At the r2SCAN meta-GGA level, Pt<sub>12</sub>Sn<sub>3</sub>Ti (P4/mmm) shows a reflectance at 450 nm of 60 %, a reflectance at 550 nm of 62 %, a reflectance at 633 nm of 60 % and a reflectance at 650 nm of 61 %.